Computed values

At the MACE-MPA-0 (machine-learned potential) level, KRbAl2Ge2O8 in No. 143 (remark: doubtful: the cell and its end members may not have kept one structure) shows an energy of mixing from RbAlGeO4 and KAlGeO4 in the P63 structure of 1.002 meV/atom.